DFT results

Compound & Space group & System & Functional & Remark & ΔE$_{sub}$ [eV] \\
\hline
monoclinic SrZnC$_2$N$_4$ & P2$_1$/m, #11 & Si$_{C}$ center (site 1 of 2), 1 out of 8 & DFT (r2SCAN) & - & 1.85 \\
monoclinic HfSi$_2$ & C2/c, #15 & Sb$_{Si}$ center (next to 4 Hf and 4 Si), 1 out of 20 & DFT (r2SCAN) & - & 1.12 \\
cubic Rb$_2$PoBr$_6$ & Fm$\bar{3}$m, #225 & Te$_{Po}$ center, 1 out of 4 & PET-MAD-S 1.6 (machine-learned potential) & - & 0.68 \\
rhombohedral SrBi$_2$O$_4$ & R$\bar{3}$m, #166 & Sn$_{Bi}$ center, 1 out of 8 & r2SCAN+D3(BJ) & - & -0.15 \\
trigonal Zn$_3$S$_2$Se & P3m1, #156 & Cl$_{Se}$ center, 1 out of 4 & DFT (r2SCAN) & - & 1.60 \\
Mo6IrCu & Pm-3 & Li substituting for Cu, 1 in 4 & SevenNet-0 (machine-learned potential) & - & 0.11 \\
cubic PrNi$_4$Cd & F$\bar{4}$3m, #216 & Ga$_{Cd}$ center, 1 out of 4 & BEEF-vdW & doubtful: it includes the strain energy of another functional's geometry & -0.42 \\
tetragonal RhCo$_4$Al$_5$ & P4/mmm, #123 & Cu$_{Rh}$ center, 1 out of 4 & PET-OMat-S (machine-learned potential) & - & 1.74 \\
trigonal Cd$_2$ZnSeTe$_2$ & P3m1, #156 & Sb$_{Te}$ center (site 3 of 4), 1 out of 16 & r2SCAN+D3(BJ)-ATM & - & 1.52 \\
orthorhombic KAu$_2$PSe$_4$ & I222, #23 & Si$_{P}$ center, 1 out of 4 & SevenNet-0 (machine-learned potential) & doubtful: it relaxed to a cell whose proportions differ from the given one's by over 8% & -1.11 \\
tetragonal Ca$_2$PdZn$_4$Si$_3$ & P$\bar{4}$m2, #115 & Ga$_{Zn}$ center (site 3 of 3), 1 out of 12 & PET-OMat-S (machine-learned potential) & - & -0.21 \\
tetragonal Sr$_2$Mg$_2$SiGe & P4mm, #99 & Zn$_{Mg}$ center, 1 out of 8 & DFT-PBEsol & - & 0.29 \\
monoclinic Ga$_3$Al$_2$P$_4$Sb & Cm, #8 & Mg$_{Al}$ center (next to 4 P), 1 out of 6 & r2SCAN+SOC & - & 0.51 \\
AgCuAl2S4 & I-42m & Co substituting for Al, 1 in 8 & MACE-MPA-0 (machine-learned potential) & - & 2.19 \\
trigonal RbInMo$_2$O$_8$ & P$\bar{3}$m1, #164 & F$_{O}$ center (1-fold site), 1 out of 24 & DFT-PBEsol & - & 0.52 \\
trigonal Hf$_4$SnSe$_8$Te$_2$ & P3m1, #156 & As$_{Te}$ center (site 1 of 2), 1 out of 6 & rVV10 & - & 0.91 \\
hexagonal Zr$_3$Ti$_3$GaSb$_2$ & P$\bar{6}$2m, #189 & Pb$_{Sb}$ center, 1 out of 6 & MS0 & doubtful: it includes the strain energy of another functional's geometry & 1.30 \\
tetragonal Pt & I4/mmm, #139 & Y$_{Pt}$ center, 1 out of 36 & hybrid DFT (HSE06) & - & -4.25 \\
rhombohedral Y$_8$Ge$_3$TeSe$_4$ & R$\bar{3}$m, #166 & I$_{Se}$ center (site 1 of 2), 1 out of 8 & DFT (r2SCAN) & - & 2.82 \\
Pd2NiAg3Sn2 & Pm & Pt substituting for Pd (site 2 of 2), 1 in 8 & MACE-MPA-0 (machine-learned potential) & - & 0.12 \\
3R-ScCuO$_2$ & - & Ta$_{Cu}$ center, 1 out of 7 & hybrid DFT (HSE06) & doubtful: it includes the strain energy of another functional's geometry & 1.89 \\
MgRuRhSi & F-43m & Ge substituting for Si, 1 in 8 & PET-OMAD-S (machine-learned potential) & - & 0.71 \\
TiMo3Se7Te & P1 & Cl substituting for Se (site 3 of 7), 1 in 14 & OFR2 & doubtful: it includes the strain energy of another functional's geometry & 0.10 \\
MgCd5S2Se4 & R3 & Zn substituting for Cd (next to 1 S and 3 Se), 1 in 10 & PET-OMat-S (machine-learned potential) & - & -0.18 \\